First-principles data

HSE06 run on alpha-quartz SiO₂, complex of C at the Si position and a H interstitial defect, spin magnetic moments of 1 and 0 μB in charge states 0 and -1, respectively, metastable in charge state -1 (remark: it has rearranged away from the named sites; one charge is never the lowest (negative U)) finished: (0/−) acceptor level above the valence band = 6.18 eV, (0/−) acceptor level below the conduction band = 1.64 eV
r2SCAN on HSE06 geometries run on 4H-SiC, complex of B at the Si position and Sc at the Si position, 4H polytype, charge -1, spin 1/2, on the hexagonal site of Si and the quasi-cubic site of Si, about Cs symmetry, nucleus: C with 1 B at 1.69 Å, 2 Si at 1.88 Å and 1 Sc at 2.15 Å, with the most spin finished: Voronoi spin population of the atom = 0.588 electrons
optB88-vdW//rev-vdW-DF2 run on Si₂H₆ on the Si-terminated (112) surface of tetragonal MoSi₂ bearing 1.8 C₆H₆ species per nm², A = 1.65 nm² (remark: the same calculation in rev-vdW-DF2 missed its lab check on clean surfaces; the clean surface's cell may differ in width) finished: ΔΔE_ads vs. clean surface (positive = weaker binding) = -0.16 eV
r2SCAN+rVV10 run on Si₂H₆ on the hydroxylated (001) facet of monoclinic-phase HfO₂ bearing 7.6 bridging OH nm⁻², molecularly adsorbed at 0.95 per nm² finished: adsorption-induced deformation energy of the surface = 0.03 eV, adsorbate contribution to the deformation energy = 0.03 eV, interaction energy of adsorbate and substrate frozen in their adsorbed geometries = -0.56 eV, ΔEc,nl on adsorption (nonlocal dispersion term) = -0.28 eV
r2SCAN+rVV10 run on isolated Y adatom on Ir(100) finished: distance to the closest Ir atom at the transition state for the easiest surface hop = 2.58 angstrom, height above the topmost atom of the clean surface at the saddle point of the lowest-barrier hop = 2.16 angstrom, net atomic charge from Bader analysis at the saddle of the easiest hop = 1.61 e, abs(ms) of the adatom from Hirshfeld partitioning, saddle point of the lowest-barrier hop = 0.00 μB
RPBE ΔSCF on r2SCAN+rVV10 geometries run on clean (111) surface of rhodium, C atom (in C5H5Ru; bonded to H, 2 C and Ru; one of 5 alike) of reacted RuCp2 (split into C5H5Ru (on Rh) and C5H5 (on Rh)), 1.01 nm⁻² coverage (remark: not checked against measurements; other products may be lower) finished: work-function-corrected C 1s BE shift (adsorbate-free surface Φ added) relative to C bonded to H, 2 C and Ru in gas-phase Ru(C5H5)2 = -0.56 eV
r2SCAN+SOC + Boltzmann transport with a constant mean free path run on Li2Sn5 [P4/mbm], r2SCAN structure (remark: the same calculation in r2SCAN missed its lab check) finished: Hall carrier density at 295 K from the absolute value of the average Hall coefficient = 16.4 ×10²² cm⁻³, ratio of Hall mobility to mean free path (in nm) at 295 K = 0.340 cm2/V·s
r2SCAN+rVV10 run on stibnite Sb2S3 [Pnma], Ge on S's site, on the 4c site with 3 Sb neighbours at a mean 2.75 Å finished: nearest-neighbour Ge–S distance, charge state +4 = 2.36 angstrom, off-center displacement of Ge (charge state +4) = 1.75 angstrom, nearest-neighbour Ge–S distance, charge state +2 = 2.29 angstrom, off-center displacement of Ge (charge state +2) = 1.91 angstrom, nearest-neighbour Ge–S distance, charge state 0 = 2.42 angstrom, off-center displacement of Ge (charge state 0) = 0.64 angstrom
r2SCAN with HSE06 band edges run on MgAl2O4 spinel [Fd-3m], interstitial W (remark: a lower state may be missing; an unsure finite-size correction; such peaks were too low in GaN) finished: luminescence band maximum for radiative capture of an electron by the defect with charge +4 = 3.32 eV
LAK on r2SCAN geometries run on melt-quenched amorphous InGaZnO₄ (quench rate 3 K/ps), Ga atom (bonded to 5 O; 2.55 Å from the defect) at an O vacancy holding one H (charge +1; as H on metal; the missing O was bonded to 1 In, 1 Ga and 1 Zn; nearest metals Zn at 1.8 Å, In at 2.0 Å, Ga at 2.5 Å, Ga at 3.3 Å and In at 3.7 Å) (remark: such values missed their lab check; a learned potential made the glass) finished: ⁷¹Ga QCC (C_Q) = 21.6 MHz
PBEsol run on C diffusion along the coincidence interface of Ir(111) with TiN(001), 16:11 heterointerface supercell, azimuthal angle 4.3°, misfit strain of 3.6% and 0.3% accommodated in TiN (remark: the same calculation in r2SCAN missed its lab check; an idealized interface) finished: substitutional carbon energy relative to the most stable carbon state there = 2.08 eV, energy difference between interstitial C and the most stable state of C there = 0.00 eV
r2SCAN+rVV10 run on a free-standing (110) film of 8 cation layers cut from monoclinic (P21/c) Hf0.5Zr0.5O2, Hf and Zr in alternate planes, with 3 × (O added as a peroxide) on each face per 38 Å² cell (remark: not checked against measurements) finished: effective co-ordination number of cation layer 7, counting inwards from the face whose vacuum level is higher = 7.5, effective co-ordination number of cation layer 8, counting inwards from the face whose vacuum level is higher = 6.4
r2SCAN run on zinc-blende GaAs [F-43m], Zn on Ga's site next to a vacancy of As, net spin 1 μB at charge -1 and 0 μB at charge -2 (remark: one charge is never the lowest (negative U); one vibration describes it poorly; such barriers missed their lab check, and real ones can be far lower) finished: classical barrier for electron capture at charge state -1 (configuration-coordinate diagram) = 0.09 eV, Marcus barrier height for electron trapping at the defect with charge -1 = 0.05 eV, activation barrier for capture of a hole at charge -2, Marcus model = 0.13 eV
r2SCAN+rVV10 run on 5-atom Fe cluster on bare CoSi₂(111), ending in a Si-Co-Si trilayer, most stable structure located, not reacted with the substrate (remark: this method missed its lab check; the flat form isn't level) finished: average adatom–adatom binding energy per atom of the cluster, isolated-adatom reference (positive = attractive) = -0.87 eV, single-atom removal energy, referenced to an isolated adatom on the surface = -1.67 eV, E/atom above the bulk metal = 0.20 eV, Eb = (E_slab + n E_atom − E_cluster/slab)/n = 4.69 eV, fragmentation energy, N → 3 + 2 atoms, both fragments adsorbed = -0.55 eV
transition-state theory on r2SCAN+rVV10 run on atomic chlorine (one atom) on freestanding 1L 1H-WS₂ with one vacancy in the top S sublayer (remark: not checked against measurements; bonds of the sheet break open; the atom probably desorbs more easily than it passes; rough, by a factor of ten or more; no tunnelling) finished: base-10 log of the rate constant for penetrating the sheet in s⁻¹, from the site reached on landing from above, at 25 °C = -121.0, log10 of the prefactor for crossing the barrier through the sheet in s⁻¹ (from where it lands from above, 25 °C) = 12.7, base-10 log of the rate constant for penetrating the sheet in s⁻¹, from the site reached on landing from above, at 400 °C = -46.5, log10 of the prefactor for crossing the barrier through the sheet in s⁻¹ (from where it lands from above, 400 °C) = 12.7
LC-ωPBE-D3(BJ)/SMD//B3LYP-D4 with no outer waters run on aqueous conversion of [Co(C4H5NO4)(H2O)3] (octahedral, quartet, ligand bound by 1 amine N and 2 carboxyl O) to [Co(C4H5NO4)(H2O)4] (octahedral, quartet, ligand bound by 1 amine N and 1 carboxyl O), balanced by liquid water; ligand, in any protonation state: L-aspartate (remark: not checked against measurements) finished: standard-state Gibbs free energy change (25 °C) = 22.3 kJ mol⁻¹
HSE06 ΔSCF on r2SCAN+rVV10 geometries run on bare Si(111), with adatoms and rest atoms (2×2), surface Si atom (bonded to H and 3 Si; 1.1 Å below the adsorbate-free surface's top heavy atom) beside reacted HCl (split into Cl (on Si) and H (on Si)), coverage 0.65 per nm² (remark: the real surface's full reconstruction is left out; other products may be lower) finished: Si 2p3/2 BE (vs. E_vac of the adsorbate-free surface, one-point calibration to experiment) = 104.32 eV, XPS chemical shift of Si 2p3/2 from the substrate component = 0.22 eV
HSE06 on r2SCAN geometries run on amorphous ternary oxide containing gallium and zinc in a mole ratio of 5 to 1, Ga atom (bonded to 4 O; 3.44 Å from the defect) at interstitial H (charge -1; as a hydroxyl; nearest metals Ga at 2.4 Å, Zn at 2.5 Å, Zn at 2.5 Å, Ga at 2.6 Å and Ga at 2.7 Å) (remark: such values missed their lab check; a learned potential made the glass; metals trap two of the electrons; includes a lasting rearrangement of the glass) finished: ⁷¹Ga QCC (C_Q) = -14.2 MHz
PBEsol run on the 180° domain wall on (31-40) in wurtzite CuBr, an IDB* with a kink every 3½ cells, whose step moves those kinks (remark: not checked against measurements; the functionals may have ended in unlike forms of the wall) finished: domain wall energy density = -9.6 mJ/m²
r2SCAN+rVV10//rev-vdW-DF2 run on reaction 3 MoO2Br2(g) + 8 CH3OH(g) → Mo(s) + 2 MoOBr3(g) + 8 HCHO(g) + 4 H2(g) + 4 H2O(g) (remark: this method missed its lab check, putting depositions too far uphill) finished: E_elec(products) − E_elec(reactants) = 10.51 eV, ΔG at 200 °C with each gas at 1 bar = 4.49 eV, ΔG at 300 °C with each gas at 1 bar = 3.54 eV, ΔG at 400 °C with each gas at 1 bar = 2.57 eV
LAK + Landauer transport run on F at the (10-13)[1-210] symmetric tilt grain boundary in hcp Ru, substituting for Ru, 2.25 solute atoms per nm² (remark: the same calculation in r2SCAN missed its lab check on pure metals' clean boundaries; may not be converged) finished: change in specific resistance relative to the clean grain boundary = 0.174 fΩ m², area-normalized resistance = 0.493 fΩ m², mean electron reflection probability = 46.5 %, Landauer G/A = 0.9437 ×10¹⁵ S/m²
r2SCAN run on one additional F atom incorporated in an amorphous W₄N matrix, most stable site in one supercell, with W atoms at 2.08, 2.10 and 2.24 Å (remark: a most stable site has a host atom moved to another place, and a lower one may have been missed; a learned potential made the glass) finished: q_Bader(F) = -0.79 e, approximate partial volume of F = 8.3 Å3, maximum host-atom displacement (W atom) = 1.63 angstrom
r2SCAN on HSE06 geometries run on ZnO, complex of Ag at the Zn position and N at the O position, charge 0, spin 1, about C1 symmetry, nucleus: N with 3 Zn at 1.97 to 2.08 Å and 1 Ag at 2.02 Å, part of the defect and with the most spin (remark: the ground state is unsure; in a test radical the isotropic part was over 25% off the all-electron value) finished: ¹⁴N Fermi contact hyperfine constant = 29.1 MHz, ¹⁴N anisotropic hyperfine constant b (A∥ = a + 2b) = -11.2 MHz
RPBE ΔSCF on r2SCAN+rVV10 geometries run on clean NiSi(010) surface (indexed in Pnma with b as the shortest axis), Cl atom (bonded to Al, and to Ni of the surface) of intact adsorbed AlMeCl2, 0.89 nm⁻² coverage (remark: its lab check passed, but had no case like this; the thin slab distorts; the surface is metastable, as it has a lower form; at best metastable, as a reacted form is lower) finished: BE(Cl 2p3/2) relative to the Fermi edge with single-line experimental calibration = 198.96 eV
r2SCAN+rVV10 run on amorphous Si3N4 with 4.3 NH2 and 4.3 NH per nm², band of the symmetric N-H stretch of NH2 bonded to Si (2 modes per cell) at the reacting site before the step N-H* + Hf(NMe2)4 → N-Hf(NMe2)3* + HNMe2, 1.2 nm² cell (remark: such values missed their lab check in r2SCAN+rVV10; one small patch, and a learned potential made the glass) finished: harmonic band position averaged over modes with intensities as weights = 3484 cm^-1, ν_anh (Morse estimate) = 3326 cm^-1, harmonic wavenumber after deuteration (H → D) = 2520 cm^-1
r2SCAN run on a-InGaZnO (In:Ga:Zn = 1:3:2), Ga atom (bonded to 4 O; 3.69 Å from the defect) at interstitial H (charge -1; as H on metal; nearest metals Ga at 1.6 Å, Zn at 1.8 Å, Ga at 3.1 Å, In at 3.2 Å and Ga at 3.3 Å) (remark: not checked against measurements; a learned potential made the glass; usually not the lowest form at this charge; without the cell's charged background, about 0.2 eV higher per unit of positive charge; with the core hole its sign may differ) finished: initial-state Ga 1s core-level binding energy shift relative to the Ga average in the defect-free film = -0.13 eV, initial-state chemical shift of the Ga 1s XPS binding energy from the same atom's defect-free value = -0.10 eV
r2SCAN run on amorphous ternary oxide containing indium and zinc in a mole ratio of 1 to 2, O atom (of a hydroxyl; neighbours Zn at 1.92 Å (which has 4 O), Zn at 2.02 Å (4 O), In at 2.34 Å (6 O); H at 1.031 Å; 1.03 Å from the defect) at interstitial H (charge +1; as a hydroxyl; nearest metals Zn at 2.3 Å, Zn at 2.4 Å, Zn at 2.5 Å, In at 2.6 Å and Zn at 2.7 Å) (remark: not checked against measurements; a learned potential made the glass; includes a lasting rearrangement of the glass; without the cell's charged background, about 0.2 eV higher per unit of positive charge; with the core hole its sign may differ) finished: initial-state O 1s core-level binding energy shift relative to the O average in the defect-free film = 0.76 eV, initial-state chemical shift of the O 1s XPS binding energy from the same atom's defect-free value = 0.50 eV
HSE06 run on corundum (Al₂O₃), Ru at the Al position, charge +1, spin 1, about C1 symmetry, nucleus: O with 3 Al at 1.89 to 2.06 Å and 1 Ru at 1.98 Å, 1.98 Å from the atom with the most spin finished: smallest-magnitude principal value of the ¹⁷O hyperfine tensor = -1.21 MHz, intermediate-magnitude principal value of the ¹⁷O hyperfine tensor = 3.27 MHz, ¹⁷O A-tensor eigenvalue of largest magnitude = -10.1 MHz, core-polarisation term of the isotropic ¹⁷O HFCC = 2.91 MHz
r2SCAN+rVV10 run on clean hexagonal La₂O₃(0001), N atom (bonded to 2 C and Si, and to La of the surface; one of 2 alike) of intact adsorbed SiMe2(NMe2)2, 0.83 nm⁻² coverage finished: d(N–C) = 1.46 angstrom, d(N–Si) = 1.98 angstrom, bond length between adsorbate N and surface La = 2.62 angstrom, vertical distance above the highest heavy atom of the adsorbate-free surface = 2.0 angstrom
TASK run on O dangling bond backed by one Si near the amorphous SiO₂/monolayer MoS₂ interface, in the amorphous SiO₂, 2.4 Å away from interface 2 (remark: one site in one model; the same calculation in HSE06 missed its lab check) finished: thermodynamic charge transition level ε(0/-1) relative to the valence band maximum of monolayer MoS₂ = 0.26 eV
r2SCAN+rVV10 run on MFM capacitor at V = 0 (film: Pca21 Hf₀.₅Zr₀.₅O₂ (001), both electrodes: Mo (110)), 8 cation planes thick, ordered alloy, bcc Mo strained to fit the film, abrupt single-domain model, polarization counted from cubic fluorite, polarized from bottom to top, with one added H atom in the top electrode, one per 79 Å², neutral cell, planes counted from the interface that the polarization points away from (remark: not checked against measurements) finished: mean QTAIM charge of the cations in cation plane 7 = 2.66 e, mean QTAIM charge of the cations in cation plane 8 = 2.25 e
optB88-vdW on rev-vdW-DF2 geometries run on adsorbate-free monoclinic ZrO₂(001) surface, ordered monolayer of the carboxylic acid C9H18O2 (R-COOH → RCOO* + H*, R = octyl, H* on a surface anion), 3.73 molecules/nm², 1 per cell (remark: this kind of calculation missed its lab check; such changes were mostly too negative; the surface may rebuild to a lower form; includes a rearrangement of the surface) finished: work function shift ΔΦ on coating (vacuum-level step, excluding band bending) = -1.66 eV